r²SCAN run on HfZrO4 in Pc, No. 7, W_Hf–Y_Hf pair, alloy with ordered site occupancy finished: metastable (−2/−3) thermodynamic transition level above the valence band edge = 4.25 eV
r²SCAN run on beta-SiC, Al_Si–B_C pair finished: minimum computed energy of the pair at 3.61 Å relative to the pair at its shortest separation (total charge -2) = -0.71 eV